* low-density non-crystalline InGaZnO<sub>4</sub> (mass density 5.24 g/cm³), O atom (bonded to 2 In, 1 Ga and 1 Zn; 3.68 Å from the defect) at an O vacancy holding one H (charge -1; as H on metal; the missing O was bonded to 2 Ga and 1 Zn; nearest metals Zn at 1.5 Å, Ga at 1.7 Å, Ga at 2.1 Å, In at 3.3 Å and In at 3.8 Å): HSE06 on r²SCAN geometries (remark: such values missed their lab check; a learned potential made the glass; metals trap two of the electrons, and in HSE06 such forms are almost never as stable as charge +1) quadrupole coupling C_Q of ¹⁷O -2.32 MHz